Sr2IrO4 (space group I4/mmm) by r2SCAN -> modulus of elasticity in shear 68 GPa, Young's modulus of elasticity 178 GPa
YbNiSn (space group Pnma) by r2SCAN+rVV10 -> modulus of elasticity in shear 35 GPa, Young's modulus of elasticity 94 GPa
ZrIr2Si2 (space group P4/nmm) by r2SCAN -> modulus of elasticity in shear 65 GPa, Young's modulus of elasticity 178 GPa
MnGeBr4 (space group C2/m) by r2SCAN+U+rVV10 -> modulus of elasticity in shear 11 GPa, Young's modulus of elasticity 28 GPa
Na2MgSiO4 (space group Pc) by r2SCAN -> modulus of elasticity in shear 38 GPa, Young's modulus of elasticity 98 GPa
SrCuBi (space group P6_3/mmc) by PBEsol -> modulus of elasticity in shear 31 GPa, Young's modulus of elasticity 76 GPa
Ca3Ga3N5 (space group P-1) by PBEsol -> modulus of elasticity in shear 48 GPa, Young's modulus of elasticity 125 GPa
PdPt8Sn7S8 (space group P1) by r2SCAN -> modulus of elasticity in shear 54 GPa, Young's modulus of elasticity 141 GPa
alpha-MgPd3 (space group I4/mmm) by r2SCAN -> modulus of elasticity in shear 43 GPa, Young's modulus of elasticity 116 GPa
Ba2TbSbO6 (space group Fm-3m) by r2SCAN -> modulus of elasticity in shear 86 GPa, Young's modulus of elasticity 215 GPa
Hf4CN2 (space group C2/m) by r2SCAN -> modulus of elasticity in shear 136 GPa, Young's modulus of elasticity 339 GPa
LiTmW2O8 (space group P2/c), no spin by r2SCAN -> modulus of elasticity in shear 42.9 GPa, Young's modulus of elasticity 113 GPa
As2Te2S (space group R-3m) by r2SCAN+D4 -> modulus of elasticity in shear 22 GPa, Young's modulus of elasticity 54 GPa
Ag2SnTe2Se (space group Cmc2_1) by r2SCAN+rVV10 -> modulus of elasticity in shear 12 GPa, Young's modulus of elasticity 32 GPa
CaY (space group R-3m) by r2SCAN+rVV10 -> modulus of elasticity in shear 16 GPa, Young's modulus of elasticity 41 GPa
K2MgS2 (space group Ibam) by r2SCAN -> modulus of elasticity in shear 12 GPa, Young's modulus of elasticity 31 GPa
BaPt2Al5 (space group Immm) by r2SCAN -> modulus of elasticity in shear 53 GPa, Young's modulus of elasticity 130 GPa
Pt2B (space group Pnnm) by r2SCAN -> modulus of elasticity in shear 63 GPa, Young's modulus of elasticity 175 GPa
CuInCr4S8 (space group F-43m) by r2SCAN -> modulus of elasticity in shear 41 GPa, Young's modulus of elasticity 107 GPa
ordered Ta0.5Nb1.5Ni (space group Fmm2) by r2SCAN -> modulus of elasticity in shear 73 GPa, Young's modulus of elasticity 197 GPa
LaAsP4 (space group P21/m) by r2SCAN -> modulus of elasticity in shear 30 GPa, Young's modulus of elasticity 77 GPa
perovskite-type GdRh3B by r2SCAN+rVV10 -> modulus of elasticity in shear 92 GPa, Young's modulus of elasticity 240 GPa
La9Ni2In3 (space group P-3m1) by r2SCAN -> modulus of elasticity in shear 18 GPa, Young's modulus of elasticity 45 GPa
ordered RhIn0.2Ga0.8 (space group P4/mmm) by r2SCAN -> modulus of elasticity in shear 81 GPa, Young's modulus of elasticity 214 GPa
BaWTeO5F2 (space group P2_1/c) by r2SCAN -> modulus of elasticity in shear 22 GPa, Young's modulus of elasticity 56 GPa
FeIr4 (space group I4/m) by r2SCAN -> modulus of elasticity in shear 177 GPa, Young's modulus of elasticity 449 GPa
Pt15GaB16 (space group Cm) by r2SCAN -> modulus of elasticity in shear 67 GPa, Young's modulus of elasticity 180 GPa
LuCuIn (space group P-62m) by r2SCAN -> modulus of elasticity in shear 48 GPa, Young's modulus of elasticity 122 GPa
Gd6WO12 (space group R-3) by r2SCAN -> modulus of elasticity in shear 68 GPa, Young's modulus of elasticity 178 GPa
BiPd2Te3 (space group P-3m1) by r2SCAN -> modulus of elasticity in shear 20 GPa, Young's modulus of elasticity 55 GPa
LaMg3Ag2 (space group P6/mmm) by r2SCAN+rVV10 -> modulus of elasticity in shear 21 GPa, Young's modulus of elasticity 57 GPa
ScNbNi6 (space group P6_3/mmc) by r2SCAN -> modulus of elasticity in shear 98 GPa, Young's modulus of elasticity 251 GPa